Calculated properties

O6 Pd1 Sr2 Y1 (space group Fm-3m) was studied in r2SCAN, where its volume-normalised absorption cross-section of a small spherical particle in water over 400–700 nm equals 1.3 μm²/μm³ and its volume-normalised absorption cross-section of a small spherical particle in water over 700–1350 nm equals 3.1 μm²/μm³.

Within r2SCAN, Ni1 Ru1 Y2 (space group Amm2) is found to have a volume-normalised absorption cross-section of a small spherical particle in water over 400–700 nm of 14 μm²/μm³ and a volume-normalised absorption cross-section of a small spherical particle in water over 700–1350 nm of 4.4 μm²/μm³.

Within r2SCAN, HfTi4Ta3N8 (space group R-3m) is found to have a volume-normalised absorption cross-section of a small spherical particle in water over 400–700 nm of 45 μm²/μm³ and a volume-normalised absorption cross-section of a small spherical particle in water over 700–1350 nm of 0.93 μm²/μm³.

Within r2SCAN, Ag3 Ga2 La1 (space group C2/m) is found to have a volume-normalised absorption cross-section of a small spherical particle in water over 400–700 nm of 25 μm²/μm³ and a volume-normalised absorption cross-section of a small spherical particle in water over 700–1350 nm of 5.1 μm²/μm³.